DFT results

ordered W0.75Mo0.25O3 (P4mm, No. 99), point defect Cr_W (site 2 of 3), 1-in-6 replacement | PBE (remark: doubtful) | lattice constant a: 5.294 Å | lattice constant c: 8.166 Å | mean distance from the doped site to its 5 nearest neighbours: 1.798 Å | change in volume per atom: -0.569 %
Al2GaP2As (11-20) surface (P3m1, No. 156), 5.9 Å thick film | SCAN | ionization potential: 5.67 eV
RuCuAl4 (R-3m, No. 166), point defect Zn_Cu, 25% Zn-doped | revPBE | density of states within about 0.4 eV of the Fermi level: 0.402 states/eV per atom
Sc2GaPO7 (Cm, No. 8) | PBEsol | mean electron effective mass: 2.62 electron masses
titanium monosilicide (100) surface (Cmmm, No. 65), 5.5 Å thick film | vdW-DF-cx (remark: doubtful: it includes the strain energy of another functional's geometry) | surface energy: 2.03 J/m²
Ti2PtPdSi2 (Pmn21, No. 31), point defect Ga_Si (next to 1 Pd, 3 Pt and 5 Ti), 1-in-8 replacement | PBE | calculated gap between filled and empty levels: 0.000 eV
ordered AlAs0.75Sb0.25 (Pmm2, No. 25) | PBE (remark: doubtful) | mean electronic relative permittivity: 10.49
Ni2Ge (P63/mmc), (10-10) surface, 10.3 Å film | PET-OMat-S (machine-learned potential) | surface energy: 1.60 J/m²